Calculated properties

r²SCAN gives A15 Nb3Ge an energy of formation of -0.33 eV/atom. PET-MAD-S 1.6 (machine-learned potential) gives rhombohedral BaHgTe2 [#166] an energy of formation of -0.98 eV/atom. PBE+D3(BJ)-ATM predicts that NaLiSe2 [P3m1] has an energy of formation of -0.86 eV/atom. MACE-MPA-0 (machine-learned potential) predicts that tetragonal CaCdZn6S8 [#111] has an energy of formation of -0.89 eV/atom. When GaAsO4 (P3121) is measured, the formation enthalpy is -240.6 kcal/mol (298 K). LDA gives alpha-GaAsO4 [#152] (remark: doubtful: it includes the strain energy of another functional's geometry) an energy of formation of -1.57 eV/atom. PBE predicts that monoclinic MgZn6O7 [#12] (remark: doubtful: it includes the strain energy of another functional's geometry) has an energy of formation of -1.46 eV/atom. PBEsol gives cubic double perovskite Sr2MnWO6 [#225] (remark: doubtful) an energy of formation of -2.53 eV/atom. PET-OMat-S (machine-learned potential) gives monoclinic PdNi3GeSi3 [#6] an energy of formation of -0.42 eV/atom. optB88-vdW gives NbMnPb2Si2 [C2/m] (remark: doubtful: it includes the strain energy of another functional's geometry) an energy of formation of 0.36 eV/atom. LDA gives cubic PtAu4 [#229] an energy of formation of 0.72 eV/atom. PBE predicts that orthorhombic Hf3VSi8 [#21] has an energy of formation of -0.46 eV/atom. PBE gives monoclinic Sc3InN4 [#11] an energy of formation of -1.33 eV/atom. MACE-MPA-0+D3(BJ) (machine-learned potential) predicts that rhombohedral GaAlS3 [#155] has an energy of formation of -0.89 eV/atom. PET-OMat-S (machine-learned potential) gives GeTaCSn [P3m1] an energy of formation of 0.63 eV/atom. PBE predicts that hexagonal BiVC2 [#186] (remark: doubtful: it includes the strain energy of another functional's geometry) has an energy of formation of 0.88 eV/atom. PBE predicts that monoclinic YScGa2O6 [#14] (remark: doubtful: it includes the strain energy of another functional's geometry) has an energy of formation of -2.52 eV/atom. SevenNet-0+D3(BJ) (machine-learned potential) predicts that triclinic Mg4Si3GeN8 [#1] has an energy of formation of -1.20 eV/atom. PBE predicts that tetragonal Nd2MnO4 [#139] has an energy of formation of -2.72 eV/atom. PBEsol gives hexagonal WSiC2 [#186] an energy of formation of 0.33 eV/atom. r²SCAN gives rhombohedral ReSeTe [#160] (remark: doubtful: it includes the strain energy of another functional's geometry) an energy of formation of 0.10 eV/atom. SCAN gives tetragonal Cd2SeTe [#115] (remark: doubtful: it includes the strain energy of another functional's geometry) an energy of formation of -0.57 eV/atom. PBE gives wurtzite-stannite MgCu2SiS4 an energy of formation of -0.72 eV/atom. LDA predicts that tetragonal CaIrO3 [#140] has an energy of formation of -2.08 eV/atom. MACE-MPA-0 (machine-learned potential) gives monoclinic Ga4Al4N3As5 [#6] an energy of formation of -0.37 eV/atom. PBE gives Bi4P [I4/mmm] an energy of formation of 0.25 eV/atom. PBEsol predicts that trigonal In2NP [#156] has an energy of formation of 0.06 eV/atom. PBEsol gives hexagonal TaNbCo4 [#187] an energy of formation of -0.20 eV/atom. PBEsol predicts that tetragonal Cs3PtO2 [#136] (remark: doubtful: it includes the strain energy of another functional's geometry) has an energy of formation of -0.94 eV/atom. r²SCAN gives monoclinic NaZnBO3 [#15] an energy of formation of -2.12 eV/atom. rSCAN gives trigonal YGa3N4 [#156] (remark: doubtful: it includes the strain energy of another functional's geometry) an energy of formation of -0.76 eV/atom. Measurements on HgO (P3221) find a formation enthalpy of -90.5 kJ/mol (yellow, hexagonal). LDA predicts that cinnabar-type HgO (remark: doubtful: it includes the strain energy of another functional's geometry) has an energy of formation of -0.52 eV/atom. PBE+D3(BJ) gives trigonal TiZrS4 [#164] an energy of formation of -1.50 eV/atom.